Computed values

crystal & symmetry & functional & remark & ΔEf [eV/atom] \\
\hline
CaPb₂S₃ & P3̄m1 & DFT (LDA) & - & -1.18 \\
MoCdSrBaO₆ & F4̄3m & DFT-PBEsol & - & -2.31 \\
NiPtIrTa & I4̄m2 & DFT-r2SCAN & - & -0.60 \\
CaGeAs₂ & I4̄2d & PET-OMat-S+D3(BJ) (machine-learned potential) & - & -0.47 \\
MoTiReS₆ & P3m1 & MS-B86bl & doubtful: it includes the strain energy of another functional's geometry & -0.64 \\
Au₃Pt & Pmm2 & PET-OMAD-S (machine-learned potential) & - & 0.05 \\
Au₄Mn & I4/m & DFT-HSE06 & - & -0.24 \\
Zr2GaSi2 & C2/c & revTPSS & doubtful: it includes the strain energy of another functional's geometry & -0.82 \\